Simulation summary

Li2H6S3O (Cm, No. 8); DD-PBE0; calculated VBM–CBM gap: 6.28 eV
In2Ga5As7 (R3m), on the lattice of In2Ga5P7; HSE06; calculated VBM–CBM gap: 1.36 eV
InSbTe3 (Cmc21, No. 36); HSE06+D3(BJ); calculated VBM–CBM gap: 0.28 eV
Cs2Rb2AuIBr2 (Cmmm, No. 65); rMS-RPBEl; calculated VBM–CBM gap: 3.96 eV
Ca3MgO (Pm-3m), on the lattice of Ba3MgO; LDA+SOC; calculated VBM–CBM gap: 0.00 eV
Sc2GaN3 (I4/mmm, No. 139), at p = 6 GPa; M11; calculated VBM–CBM gap: 6.90 eV
InAu2Sb (R-3m, No. 166); LDA; calculated VBM–CBM gap: 0.00 eV
MgZn5Te6 (P3m1, No. 156), (10-10)-plane biaxial strain: -0.8%; GW (G0W0 from PBEsol); calculated VBM–CBM gap: 2.23 eV
SrLaPt2Ge6 (Amm2); HISS; calculated VBM–CBM gap: 0.00 eV
Sc2NiPtSb2 (P-4m2, No. 115); r²SCAN (remark: doubtful: the gap is so narrow that the bands may be crossed or inverted); calculated VBM–CBM gap: 0.09 eV
CuGa4AlTe8 (P-42m, No. 111); HSEsol; calculated VBM–CBM gap: 0.91 eV
AlIn5As6 (P-31m, No. 162); HSE06; calculated VBM–CBM gap: 0.00 eV